Simulation summary

At the DFT-r2SCAN level, Pd on Ge's site in zinc-blende GeSi [F-43m] (ordered model, neutral) (remark: rough, as its electronic state depends on the k-points) shows a shortest Pd–Si interatomic distance of 2.32 Å, a distance between Pd and its 2nd closest neighboring Si atom of 2.34 Å and a distance from Pd to each of its 3rd to 4th closest Si neighbors of 2.35 Å.